bare amorphous InGaZnO4, O atom (in C5HF6O2; bonded to C, and to In of the surface) of reacted hexafluoroacetylacetone (enol) (split into C5HF6O2 (on In and Zn) and H (on O)), coverage 0.86 per nm²; PBEsol ΔSCF on r²SCAN+rVV10 geometries (remark: not checked against measurements; one small patch, and a learned potential made the glass; other products may be lower); core-level O 1s binding-energy shift (relative to O bonded to C in gaseous Hhfac): -0.85 eV